monoclinic HfO2 (P21/c), interstitial Ta, net spin 1 μB at charge +4 and 0 μB at charge +3
functional: DFT-r2SCAN
remark: the spin is unsure; such values missed their lab check
full width at half maximum of the emission band at 0 K for electron capture at charge +4: 0.45 eV